Computed values

ligand exchange between NbBr₅ and SiH₃N(CH₃)₂ to give Nb(N(CH₃)₂)Br₄ and SiH₃Br in the gas phase by transition-state theory with Eckart tunneling on ωB97M-V//ωB97X-D3(BJ) (remark: not checked against measurements) → decadic logarithm of the reaction rate constant in cm³ per molecule per second at 100 °C in the high-pressure limit -20.3, decadic logarithm of the reaction rate constant in cm³ per molecule per second at 200 °C in the high-pressure limit -19.5, decadic logarithm of the reaction rate constant in cm³ per molecule per second at 300 °C in the high-pressure limit -19.0, decadic logarithm of the reaction rate constant in cm³ per molecule per second at 400 °C in the high-pressure limit -18.5
clean (100)-oriented TiN surface, surface Ti atom (bonded to 5 N, and to N of the adsorbate; 0.2 Å above the adsorbate-free surface's top heavy atom) beside the adsorbed product of the step SiMe3(NMe2) → SiMe3* + NMe2*, at a coverage of 0.86/nm² by RPBE ΔSCF on r2SCAN+rVV10 geometries (remark: its lab check passed, but had no case like this; its calibration, in a metal, may not carry over; the product may have lower forms) → Ti 2p3/2 BE (vs. EF, one-point calibration to experiment) 455.14 eV
borosilicate glass with a 4:15 molar ratio of boron to silicon (model composition Si₃₀B₈O₇₂), reaction B-O + H2O → B-OH + H-O of one molecule with one B-O bond, for one 1.36 Å bond taken as typical, with O (linking 1 B and 1 Si at 150°) displaced from the attacked B (3-fold coordinated by O) by transition-state theory on r2SCAN+rVV10 (remark: not checked against measurements; the glass is a bond-switching model; may be several orders of magnitude too high; no tunnelling or back reaction) → log10(k/s⁻¹) at 25 °C, with the molecule already next to the bond -4.3, base-10 logarithm of the per-bond reaction rate in s⁻¹ under equilibrium with the gas phase (p = 1 bar, T = 25 °C) -4.6
Si-I, Al(Si)–Niᵢ complex, charge 0, spin 1/2, about Cs symmetry, nucleus: Ni with 5 Si at 2.31 to 2.38 Å and 1 Al at 2.36 Å, part of the defect and with the most spin by r2SCAN on HSE06 geometries → Voronoi spin population of the atom 0.260 electrons
gas-phase ion-pair formation e⁻ + RuCpEt(CO)2 → RuCp(CO)2⁻ + C2H5⁺ + e⁻ by B2GP-PLYP-D3(BJ)//ωB97X-D3(BJ) (remark: not checked against measurements) → thermochemical reaction threshold ΔE(0 K) 8.29 eV
Ga₆Y [P4/nbm, tetragonal], relaxed using the r2SCAN functional by r2SCAN + SOC → mean Fermi velocity vF 10.9 ×10⁵ m/s
*MoO₂Br₂ → *MoO₂Br + *Br on Mo(110) predosed with bromine to 3.6 atoms nm⁻², in-plane cell area 1.12 nm² by harmonic transition-state theory on RPBE//rev-vdW-DF2 (remark: the saddle has no imaginary mode on a rigid slab; the layer rearranges into a higher form than its reference, and a lower one may exist; may be too fast, as any rise to the separated fragments isn't counted) → log10 γ (reaction probability per gas-phase collision with the surface, no blocking by the layer, 300 °C) 0.0
Mo(C₆H₆)₂ over a complete fcc-hollow H adlayer on Ru(0001), not dissociated, surface concentration 0.99E14 cm-2 by r2SCAN+rVV10 (remark: not checked against measurements) → energy of adsorption, negative when adsorption is favorable -1.13 eV
pseudomorphic V overlayer on bare WC(0001)-W by GGA-PBEsol (remark: the same calculation in r2SCAN+rVV10 missed its lab check on wetting) → ΔE per atom for adding monolayer 1 from unstrained bulk metal (< 0 for wetting) 0.43 eV, incremental formation energy per atom of layer 2 vs. unstrained bulk metal -0.26 eV, incremental formation energy per atom of layer 3 vs. unstrained bulk metal 0.25 eV, change in surface energy on adding the first monolayer, relative to the bulk metal 0.94 J/m²
clean NiSi(010) (Pnma setting, b the shortest axis) by RPBE ΔSCF on r2SCAN+rVV10 geometries (remark: its lab check passed, but had no case like this; the thin slab distorts; the surface is metastable, as it has a lower form; its calibration, in a metal, may not carry over) → Fermi-referenced Ni 2p3/2 binding energy of the interior line in the bulk, calibrated using one measured line 853.68 eV
the gas-phase dissociation SnCl4(NMe3) → SnCl4 + NMe3 by B2GP-PLYP-D3(BJ)//ωB97X-D3(BJ) (remark: not checked against measurements) → dissociation energy at 0 K 0.88 eV
underdense amorphous InGaZnO₄ of density 5.24 g/cm³, O atom (of those within 4 Å) whose 1s level changes most at interstitial H (charge -1) by r2SCAN meta-GGA (remark: such values missed their lab check; a learned potential made the glass; some sites aren't minima in HSE06; some sites include a lasting rearrangement of the glass; most sites probably have a lower form) → ¹⁷O C_Q magnitude (mean of 32 sites) 3.98 MHz, minimum magnitude of the ¹⁷O quadrupolar coupling constant C_Q over 32 sites 1.31 MHz, maximum absolute nuclear quadrupole coupling constant C_Q of oxygen-17 among 32 sites 5.69 MHz, spread (1 s.d.) in the absolute value of the nuclear quadrupole coupling constant C_Q of ¹⁷O among 32 sites 1.10 MHz, absolute value of C_Q(¹⁷O), averaged over the 4 sites with 2 Ga + 1 Zn coordination 4.98 MHz, absolute value of C_Q(¹⁷O), averaged over the 4 sites with 1 Ga + 2 Zn coordination 4.00 MHz
Td-IrNbTe₄, r2SCAN-relaxed structure, a < b < c by HSE06 hybrid DFT (remark: without dispersion, so weakly bound layers or chains may lie too far apart; its Fermi surface is small, so slight doping could change this greatly; this method found a gap on its coarse mesh, which may be false) → G/A (ballistic) across (111) 0.0341 ×10¹⁵ S/m²
gaseous bis(ethylcyclopentadienyl)magnesium (Mg(EtCp)2), C atom (bonded to H, 2 C and Mg; C-C 1.42 Å, C-Mg 2.31 Å; one of 4 alike), molecule in vacuo by r2SCAN ΔSCF on r2SCAN+rVV10 geometries (remark: its lab check passed, but lacked some of these elements) → C 1s binding energy (referenced to the vacuum level, calibrated to one measured line) 289.72 eV, EB(C 1s) − EB(C 1s of C bonded to 4 H in gas-phase CH₄) -1.12 eV, ΔBE_initial(C 1s) vs. C bonded to 4 H in CH₄(g) 0.43 eV, electronic relaxation part of the carbon 1s XPS shift, referenced to C attached to 4 H in CH₄ vapour -1.55 eV
gas-phase ligand exchange Rh(acac)(cod) + BH3 → RhH(cod) + BH2OC(CH3)(CHC(CH3)(O)), acac: acetylacetonate, cod: 1,5-cyclooctadiene by transition-state theory with Eckart tunneling on r2SCAN-D4//ωB97X-D3(BJ) (remark: not checked against measurements; a lower saddle may exist; overstated, as the saddle lies below the reactants) → decadic logarithm of the reaction rate constant in cm³ per molecule per second at 100 °C in the high-pressure limit -13.7, decadic logarithm of the reaction rate constant in cm³ per molecule per second at 200 °C in the high-pressure limit -13.7, decadic logarithm of the reaction rate constant in cm³ per molecule per second at 300 °C in the high-pressure limit -13.6, decadic logarithm of the reaction rate constant in cm³ per molecule per second at 400 °C in the high-pressure limit -13.6
IrCl₂(H₂O)₄⁺ (aq), octahedral, S = 0 by ωB97M-V/SMD//B3LYP-D4 with no outer waters → q_IAO(Ir) 1.20 e, mean q_IAO per Cl ligand -0.58 e, average H2O ligand charge (IAO) 0.24 e, net atomic charge of the most positive H from IAO population analysis 0.452 e